Calculated properties

We ran rev-vdW-DF2 on Hf(NMe2)4 on the clean Pd(111) surface (coverage 0.95 per nm², intact) and found that its closest bonding distance of adsorbate Hf to surface Pd is 2.77 Å.